Computed values

We ran r2SCAN+rVV10 on the band of the antisymmetric Ge-H stretch of GeH3 bonded to Sn (2 modes per cell) at the reacting site after the step Ge2H6(g) → GeH3* + GeH3* (at the two atoms of one dimer (bare Si and bare Sn)) on otherwise H-covered Si(001)-2×1 (2.4 nm² cell) (remark: the product may have lower forms) and found that its harmonic wavenumber (intensity-weighted mean) is 2147 cm-1, its anharmonic wavenumber (Morse estimate) is 2070 cm-1 and its harmonic wavenumber with D in place of H is 1531 cm-1.
We ran GGA-PBEsol on the band of the rock of CH3 bonded to Si (the highest in wavenumber of 3 such; 3 modes per cell) at the reacting site before the step O-SiMe3* + SiCl4 → O-SiCl3* + SiMe3Cl (earlier: SiMe3(NMe2) binds at O-H and loses NMe2 as HNMe2) on α-cristobalite SiO2(101) surface with 4.9 single silanol groups per nm² (computational cell 1.6 nm² in area) (remark: such values missed their lab check in r2SCAN+rVV10) and found that its harmonic wavenumber (intensity-weighted mean) is 830 cm-1.
We ran r2SCAN meta-GGA on the (Cl(Te)–P(Te)) defect complex in cubic CdTe (charge 0, Cs symmetry, local vibrational mode: the 3rd highest of 4, mainly a stretch of Cd-P) and found that its harmonic wavenumber is 284 cm-1 and its harmonic wavenumber (64-site cell, one k-point) is 284 cm-1.
When the band of the C-C stretch of CH bonded to two C and W (mixed with the bend of CH bonded to two C and W; the higher in wavenumber of 2 such; 2 modes per cell) at the reacting site after the step RuCp2 → Ru(C5H5)* + C5H5* on bare W(110) (1.1 nm² cell) is calculated with GGA-PBEsol (remark: such values missed their lab check in r2SCAN+rVV10; the product may have lower forms), the harmonic wavenumber (intensity-weighted mean) is 1191 cm-1.
When the band of the bend of CH bonded to two C and Ir (mixed with the C-C stretch of CH bonded to two C and Ir; the highest in wavenumber of 5 such; 2 modes per cell) at the reacting site after the step RuCp2 → Ru(C5H5)* + C5H5* on uncovered (111) face of iridium (computational cell 1.0 nm² in area) is calculated with GGA-PBEsol (remark: such values missed their lab check in r2SCAN+rVV10; the product may have lower forms), the harmonic wavenumber (intensity-weighted mean) is 1326 cm-1.
We ran GGA-PBEsol on the band of the bend of CH bonded to two C and Ru (mixed with the C-C stretch of CH bonded to two C and Ru; the 2nd highest in wavenumber of 4 such; 2 modes per cell) at the reacting site after the step O-H* + Ru(EtCp)(dmpd) → O-Ru(EtCp)* + Hdmpd (dmpd = 2,4-dimethylpentadienyl) on hydroxylated monoclinic HfO2(-111), with 2.3 terminal OH and 2.3 bridging OH per nm² (1.3 nm² cell) (remark: such values missed their lab check in r2SCAN+rVV10; the product may have lower forms) and found that its harmonic wavenumber (intensity-weighted mean) is 1187 cm-1.
We ran r2SCAN+rVV10 on the band of the umbrella of CH3 bonded to Ga (mixed with the umbrella of CH3 bonded to two Zn; one mode per cell) at the reacting site after the step AlMe2* → AlMe* + Me* (earlier: AlMe3 monomer dissociates at its bond to Me) on bare amorphous InGaZnO4 (1.2 nm² cell) (remark: such values missed their lab check in r2SCAN+rVV10; one small patch, and a learned potential made the glass; the product may have lower forms) and found that its harmonic wavenumber is 1223 cm-1 and its harmonic wavenumber with D in place of H is 951 cm-1.
We ran PBEsol at r2SCAN's lattice on Zn on Ga's site next to interstitial Li in zinc-blende GaAs (F-43m) (charge 0, C2v symmetry, local vibrational mode: the highest of 3) and found that its harmonic wavenumber (64-site cell, one k-point) is 404 cm-1.